Computed values

Calculations on Ag5Sn3(113) (Cmcm, no. 63) with DFT (r2SCAN) yield a surface energy of 0.5 J/m².

Calculations on the (110) surface of TcCoGe4 (I4/mcm) (no spin) with DFT (r2SCAN) yield a surface energy of 0.9 J/m².